Simulation summary

When Si2C (C222_1) is calculated with PBE, the formation energy per atom is 0.4 eV atom⁻¹.
We ran rev-vdW-DF2 on a Mg-on-Bi substitution in GeBiSbSe4 (R3m) (1 in every 4 substituted) and found that its cell length a is 4.016 angstrom, its c-axis lattice parameter is 39.24 angstrom, its average distance from the dopant site to its 6 nearest neighbors is 2.799 angstrom and its change in average atomic volume is -1.970 %.
We ran PBEsol on the (010) facet of Nb2O5 (Pmmn) (6.4 Å thin film) and found that its E_vac − E_VBM is 5.8 eV. As measured, Nb2O5 (phase not stated) has an ionisation energy of 7.79 eV.
When the (110) facet of CsCl-type FeRh (6.3 Å thin film) is calculated with LDA (remark: doubtful: it includes the strain energy of another functional's geometry), the specific surface energy is 2.4 J/m².
We ran PBE+D3(BJ) on a 2D slab of 3R-MoS2 (2-layer slab) (remark: doubtful) and found that its conduction band minimum below the vacuum level is 4.1 eV. As measured, MoS2 (P63/mmc) has an electron affinity of 4 eV.
We ran PBE on the (110) facet of diamond-cubic Ge (Fd-3m) (d_slab = 14.3 Å, hydrogen termination) and found that its conduction band minimum below the vacuum level is 3.9 eV.
We ran LDA on a Ge-on-Ga substitution (site 2 of 4) in CdGa4As4Se (Cm) (1 in every 12 substituted) (remark: doubtful: it includes the strain energy of another functional's geometry) and found that its ΔE_sub is 1.0 eV.
When tetragonal LaOCl (P4/nmm) is calculated with HSE06@PBE, the calculated E_gap is 6.4 eV.
When SbTaS2Se2 (P-6m2) is calculated with PBE+D3(BJ), the cell length a is 3.488 angstrom and the c-axis lattice parameter is 12.42 angstrom.
When Sr3MgSe4 (Pm-3m) is calculated with PET-OMAD-S (machine-learned potential), the volume per atom is 28 A^3/atom.
When the neutral H interstitial in SnC (I-4m2) (32-atom supercell at -1.5% (001) epitaxial strain) is calculated with PBEsol, the maximum change in position of a host atom is 0.590 angstrom.
We ran MACE-MPA-0 (machine-learned potential) on a neutral Zr vacancy in ordered Zr0.5Ti0.5H (Pmmm) (32-atom supercell, elemental reference states) and found that its energy of formation is 2.1 eV.